Simulation summary

With DFT (r2SCAN), we obtain for Ge3AsO4F3 (R3) (at 4 GPa) a relative volume change of -15.65 %.
Calculations on Ba7Sb3N2 (I4/mmm) (at 3 GPa) with DFT (r2SCAN) yield a relative volume change of -6.694 %.
With r2SCAN+D3(BJ), we obtain for Na4SrTe2F2 (P4/mmm) (at 2 GPa) a relative volume change of -15.82 %.
Calculations on Dy2BiO2 (I4/mmm) (at 5 GPa) with DFT (PBEsol) yield a relative volume change of -6.994 %.
Calculations on Pb4SnSe2Te3 (R3m) (at 1 GPa) with hybrid DFT (HSE06) yield a relative volume change of -2.046 %.
With DFT (r2SCAN), we obtain for SrAuAl2Ge (I4mm) (at 1 GPa) a relative volume change of -1.262 %.
With r2SCAN+rVV10, we obtain for MoSn2S2Se4 (P3m1) (at 1.5 GPa) a relative volume change of -3.990 %.
Calculations on Be8CoIrAl2 (P-4m2) (at 1.5 GPa) with hybrid DFT (HSE06) yield a relative volume change of -0.850 %.
With DFT (r2SCAN), we obtain for Cd5OTe4 (I-4m2) (at 1 GPa) a relative volume change of -1.989 %.
With r2SCAN+rVV10, we obtain for WTa3Te8 (P-6m2) (at 8 GPa) a relative volume change of -13.30 %.
Calculations on magnesium germanium diphosphide (MgGeP2) (I-42d) (at 3 GPa) with hybrid DFT (HSE06) yield a relative volume change of -3.756 %.
With DFT (r2SCAN), we obtain for Pt5ZnP (P4/mmm) (at 5 GPa) a relative volume change of -2.005 %.
With DFT (PBEsol), we obtain for Pd3Ni13 (P-6m2) (at 5 GPa) a relative volume change of -2.133 %.
With DFT (PBEsol), we obtain for Pt2Co5Ni3 (P3m1) (at 5 GPa) a relative volume change of -1.981 %.
With DFT (r2SCAN), we obtain for ZrCo2Sb2 (P-3m1) (at 1.5 GPa) a relative volume change of -1.187 %.
Calculations on Hf4Ru5Zn (P4/mmm) (at 10 GPa) with DFT (r2SCAN) yield a relative volume change of -4.316 %.
With r2SCAN+D3(BJ), we obtain for C18H10Te4 (P-1) (at 4.5 GPa) a relative volume change of -17.75 %.
Calculations on Sr3In2O4Te2 (R-3m) (at 4.5 GPa) with rVV10 yield a relative volume change of -7.010 %.
Calculations on PbSi5Ge6 (P3m1) (at 1 GPa) with DFT (r2SCAN) yield a relative volume change of -1.319 %.
With hybrid DFT (HSE06), we obtain for In4Ga3P3As4 (R3m) (at 4.5 GPa) a relative volume change of -6.000 %.
With DFT (r2SCAN), we obtain for NiAs-type vanadium(II) sulfide (at 2.5 GPa) a relative volume change of -1.437 %.
With DFT (r2SCAN), we obtain for BaAu2AlSn (P4/nmm) (at 2 GPa) a relative volume change of -2.732 %.
Calculations on Ta2IrAl3 (P63/mmc) (at 4 GPa) with DFT (r2SCAN) yield a relative volume change of -1.891 %.
Calculations on SnCl2F (I4/mmm) (at 4 GPa) with hybrid DFT (HSE06) yield a relative volume change of -8.644 %.
Calculations on silicon ditelluride (SiTe2) (I4/mcm) (at 1.5 GPa) with DFT (r2SCAN) yield a relative volume change of -3.100 %.
With DFT (r2SCAN), we obtain for AuAg6 (R-3m) (at 7.5 GPa) a relative volume change of -5.749 %.
With DFT (r2SCAN), we obtain for Ba2AuAg3Ge4 (P-4m2) (at 1.5 GPa) a relative volume change of -2.131 %.
With DFT (r2SCAN), we obtain for Au4CuBi4 (I-42m) (at 2 GPa) a relative volume change of -2.243 %.
With DFT (r2SCAN), we obtain for CaRhCoP2 (I-4m2) (at 8 GPa) a relative volume change of -5.521 %.
With DFT (PBEsol), we obtain for HgSiSe (P3m1) (at 2 GPa) a relative volume change of -3.912 %.
With DFT (r2SCAN), we obtain for ZnGaAlS4 (I-4) (at 1 GPa) a relative volume change of -1.861 %.
With DFT (r2SCAN), we obtain for TiVIr6 (P-6m2) (at 10 GPa) a relative volume change of -2.800 %.